Simulation summary

According to harmonic transition-state theory on RPBE//rev-vdW-DF2, the reaction Rh(MeCp)(chd)* → Rh(chd)* + (MeCp)* on Rh(211) precovered with 11.2 H per nm² (1.78 nm² cell, chd: 1,3-cyclohexadiene) (remark: may be too fast, as any rise to the separated fragments isn't counted) has a base-10 logarithm of the reaction probability per incident gas molecule at 300 °C, if not blocked by the layer of -14.4.
At the harmonic transition-state theory on rev-vdW-DF2 level, the reaction Ru(tmm)(CO)3* → Ru(CH2C(CH)CH2)(CO)3* + H* on Ru(10-15) precovered with 8.9 CO per nm² (1.69 nm² cell, tmm: trimethylenemethane) (remark: this method missed its lab check on clean surfaces' barriers; may be too fast, as any rise to the separated fragments isn't counted) shows a base-10 logarithm of the reaction probability per incident gas molecule at 300 °C, if not blocked by the layer of 0.0.
According to harmonic transition-state theory on optB88-vdW//rev-vdW-DF2, the reaction Ir(EtCp)(CO)2* → Ir(EtCp)(CO)* + CO* on Ir(111) precovered with 1.9 (EtCp) per nm² (1.61 nm² cell) (remark: the same calculation in rev-vdW-DF2 missed its lab check on clean surfaces' barriers; may be too fast, as any rise to the separated fragments isn't counted) has a base-10 logarithm of the reaction probability per incident gas molecule at 300 °C, if not blocked by the layer of 0.0.
According to harmonic transition-state theory on r²SCAN+rVV10//rev-vdW-DF2, the reaction MoO2I2* → MoO2I* + I* on Mo(110) precovered with 14.3 Zn per nm² (1.12 nm² cell) (remark: the same calculation in rev-vdW-DF2 missed its lab check on clean surfaces' barriers; may be too fast, as any rise to the separated fragments isn't counted) has a common logarithm of the reaction probability per molecule striking the surface from the gas at 300 °C of 0.0.
According to harmonic transition-state theory on r²SCAN+rVV10//rev-vdW-DF2, the reaction SiH3N(CH3)2* → SiH2N(CH3)2* + H* on Ni/Si-terminated NiSi(111) with 1.9 dmap (1-dimethylamino-2-propoxide) per nm² preadsorbed (1.54 nm² cell, dmap: 1-dimethylamino-2-propoxide) (remark: the same calculation in rev-vdW-DF2 missed its lab check on clean surfaces' barriers; the layer has a lower arrangement that the search missed; any barrier to entering the layer is left out; may be too fast, as any rise to the separated fragments isn't counted) has a base-10 logarithm of the reaction probability per incident gas molecule at 300 °C, if not blocked by the layer of 0.0.
At the harmonic transition-state theory on rev-vdW-DF2 level, MoO2Cl2* → MoO2Cl* + Cl* on H-precovered, Si-terminated tetragonal MoSi2(112) (7.3 H/nm²) (1.24 nm² cell) (remark: this method missed its lab check on clean surfaces' barriers; the surface itself rearranges; the layer rearranges into a higher form than its reference, and a lower one may exist; may be too fast, as any rise to the separated fragments isn't counted) shows a base-10 logarithm of the reaction probability per incident gas molecule at 300 °C, if not blocked by the layer of 0.0.
At the harmonic transition-state theory on rev-vdW-DF2 level, the surface reaction SiH2I2(ads) → SiH2I(ads) + I(ads) on Co/Si-terminated CoSi(100) initially covered with CH2CHCH2 at 3.4 per nm² (1.17 nm² cell) (remark: this method missed its lab check on clean surfaces' barriers; the barrier may be too high, as the path starts above the reactants' lowest state; the layer rearranges into a higher form than its reference, and a lower one may exist) shows a base-10 logarithm of the reaction probability per incident gas molecule at 300 °C, if not blocked by the layer of 0.0.
According to harmonic transition-state theory on RPBE//rev-vdW-DF2, the surface reaction AlH(CH3)2(a) → AlH(CH3)(a) + CH3(a) on Al-terminated Al3Ti(110) with Br preadsorbed at 8.6 atoms nm⁻² (1.4 nm² cell) (remark: the layer has a lower arrangement that the search missed; the barrier may be far too high, as the path may not begin at the reactant's lowest pose; the surface itself rearranges; counts from the reactant's rearranged layer; may include a further rebuilding of the surface; only an estimate, as no saddle converged) has a base-10 logarithm of the reaction probability per incident gas molecule at 300 °C, if not blocked by the layer of -23.1.